Computed values

aqueous equilibrium [TaO(OH)4(H2O)]⁻ + C2H5NO2 ⇌ [TaO(C2H4NO2)(OH)3]⁻ + 2 H2O, ligand, in any protonation state: glycinate by ωB97M-V/SMD//B3LYP-D4 with 12 explicit outer waters plus a DLPNO-CCSD(T) correction found without them (remark: not checked against measurements, and ωB97M-V/SMD's mean absolute error on binding constants is 1.8 log units) => log10 of the equilibrium constant at 25 °C 4.2